Computed values

[GFN1-xTB (tight binding)] NiSi₂ (nickel silicide) (Fm3̄m) (remark: without LO-TO splitting): top optical phonon = 185 cm-1
[PET-MAD-S 1.6 (machine-learned potential)] HfNi₆Ge₃Si₃ (P6̄m2), -2.25% biaxial strain in the (0001) plane, other dimensions held: energy relative to the unstrained cell = 14.90 meV/atom, mean in-plane stress, positive in tension = -8.995 GPa